Cu randomly substituted for Al in Al3Sc (space group Pm-3m) (16% of Al sites, equivalent to 12.0 per 100 total lattice sites) was studied in DFT-PBEsol, where its shortest distance from Cu to the nearest Cu equals 2.78 Å, its shortest distance from Cu to the nearest Sc equals 2.76 Å, its shortest distance from Cu to the nearest Al equals 2.65 Å, its shortest distance from Sc to the nearest Sc equals 3.92 Å, its shortest distance from Sc to the nearest Al equals 2.76 Å and its shortest distance from Al to the nearest Al equals 2.72 Å.